{"formula": "rhombohedral SmZnAsO", "sg": "R3̄m", "xc": "the study of doping limits (r²SCAN, against HSE06's band edges)", "p-type pinning level E_pin − E_VBM [eV]": -1.07, "E_CBM − E_pin for n-type doping [eV]": 0.64}
{"formula": "CdIn3GeN5", "sg": "P2221", "xc": "the study of doping limits (r²SCAN, against HSE06's band edges)", "p-type pinning level E_pin − E_VBM [eV]": 2.02, "E_CBM − E_pin for n-type doping [eV]": -1.96}
{"formula": "monoclinic PtCO₃", "sg": "P2₁/m", "xc": "the study of doping limits (r²SCAN+rVV10, against HSE06's band edges)", "p-type pinning level E_pin − E_VBM [eV]": -1.48, "E_CBM − E_pin for n-type doping [eV]": 0.86}
{"formula": "tetragonal Zn₂PtO₄", "sg": "P4₁22", "xc": "the study of doping limits (r²SCAN, against HSE06's band edges)", "p-type pinning level E_pin − E_VBM [eV]": 0.99, "E_CBM − E_pin for n-type doping [eV]": 1.12, "minimum of the electron and hole doping limits [eV]": 0.99}
{"formula": "CuPt-ordered In₀.₅Ga₀.₅As", "xc": "the study of doping limits (r²SCAN+rVV10, against HSE06's band edges)", "p-type pinning level E_pin − E_VBM [eV]": -0.69, "E_CBM − E_pin for n-type doping [eV]": -0.91}
{"formula": "famatinite-type In3GaAs4", "sg": "I-42m", "xc": "the study of doping limits (r²SCAN, against HSE06's band edges)", "p-type pinning level E_pin − E_VBM [eV]": -0.60, "E_CBM − E_pin for n-type doping [eV]": -1.08}
{"formula": "CuHf2N3", "sg": "R-3m", "xc": "the study of doping limits (r²SCAN, against HSE06's band edges)", "p-type pinning level E_pin − E_VBM [eV]": 0.51, "E_CBM − E_pin for n-type doping [eV]": 0.24}
{"formula": "AlSb", "sg": "F-43m", "xc": "the study of doping limits (r²SCAN, against HSE06's band edges)", "p-type pinning level E_pin − E_VBM [eV]": -0.58, "E_CBM − E_pin for n-type doping [eV]": -0.04}